Calculated properties

Compound & Symmetry & Case & Method & Enthalpy of solution of Hg substituting for Ir [eV] & Ir-site substitutional solution enthalpy of Hg at solute saturation [eV] & ΔV per Hg-for-Ir substitution [Å3] \\
\hline
Ir₃B₂ & Fdd2, orthorhombic & dilute Hg solute & r²SCAN & 1.49 & 1.49 & 4.6 \\